Crystal; Symmetry; Functional; Remark; Result
C17H13NO4Ti; P21, monoclinic; r²SCAN+rVV10; -; average volume per atom 9.4 Å3/atom
La2Au2Sn; Immm, orthorhombic; HSE; -; calculated VBM–CBM gap 0.00 eV
In3GaSn4; P4/mmm, tetragonal; r²SCAN; metallic, and in good metals electrons carry most of the heat; "B/G 9.03; compressional wave velocity 2.75 km s⁻¹; vt 0.85 km s⁻¹; vm 0.97 km s⁻¹; Debye characteristic temperature 98 K; minimum lattice thermal conductivity 0.28 W/m·K"
YSb3O9; Cmcm, orthorhombic; r²SCAN; -; "electron DOS effective mass 0.37 m0; effective DOS Nc (T = 300 K) 5.7e+18 cm⁻³; gap to the next-higher conduction band 1.14 eV; hole effective mass 2.1 m0; valence-band density-of-states effective mass 4.5 m0; effective density of states in the valence band at 300 K 2.4e+20 cm⁻³"